Simulation summary

Task: estimate the r²SCAN result for Ag₆Si [P4/mmm, No. 123].
Answer: ΔEf 0.1 eV/atom

Q: What does OFR2 give for ordered Ba₀.₅Sr₀.₅Si₂ [P6/mmm, No. 191] (remark: doubtful: it includes the strain energy of another functional's geometry)?
A: The ΔEf is -0.4 eV/atom.

Task: estimate the DFT-LDA result for Sn4GeS4Se6 [P3m1] (remark: doubtful: it includes the strain energy of another functional's geometry).
Answer: ΔEf -0.3 eV/atom

Q: What does r²SCAN give for Y3VCo8 [R3m] (remark: doubtful)?
A: The ΔEf is 0.0 eV/atom.

Q: What does GGA-PBEsol give for spinel CuRh2S4 [Fd-3m]?
A: The ΔEf is -0.5 eV/atom.

Q: What does r²SCAN give for TaWNb2Si4P4 [I4mm]?
A: The ΔEf is -0.6 eV/atom.

Task: estimate the LAK result for Hg₅MgTe₆ [P3m1, No. 156] (remark: doubtful: it includes the strain energy of another functional's geometry).
Answer: ΔEf -0.2 eV/atom

Q: What does GGA-PBEsol give for ordered Pd₂CuIn₀.₅Ga₀.₅ [I4/mmm, No. 139]?
A: The ΔEf is -0.4 eV/atom.

Task: estimate the r²SCAN+rVV10 result for C₄H₁₅B₁₁Br₆Pb [P-1, No. 2].
Answer: ΔEf -0.3 eV/atom

Q: What does r²SCAN give for Cs2NaVClF5 [I4mm]?
A: The ΔEf is -3.0 eV/atom.

Q: What does vdW-DF-cx give for AgCl₆NiRh [P-31m, No. 162] (remark: doubtful: it includes the strain energy of another functional's geometry)?
A: The ΔEf is -0.9 eV/atom.

Task: estimate the HSE result for GeHgLi₂S₃Se [Cc, No. 9].
Answer: ΔEf -0.8 eV/atom

Q: What does PBEsol+D3(BJ) give for BrCl₃CuGa [P1, No. 1] (remark: doubtful: it includes the strain energy of another functional's geometry)?
A: The ΔEf is -0.9 eV/atom.

Task: estimate the BEEF-vdW result for HLaSe [P-6m2, No. 187].
Answer: ΔEf -1.5 eV/atom

Q: What does HSE give for Cs2Sc2Bi2S [I4/mmm] (remark: doubtful: it includes the strain energy of another functional's geometry)?
A: The ΔEf is -1.1 eV/atom.

Task: estimate the PET-MAD-S 1.6 (machine-learned potential) result for YAu4Ag2 [I4/mmm].
Answer: ΔEf -0.4 eV/atom